DFT results

When atomic F adsorbed on bare Ge(111), with adatoms and rest atoms (2×2) (coverage 0.60 per nm²) is calculated with r2SCAN+rVV10 (remark: the gap nearly closes, so it's sensitive to the cell and method), the shortest interfacial F-Ge bond, adsorbate F to substrate Ge is 1.77 Å.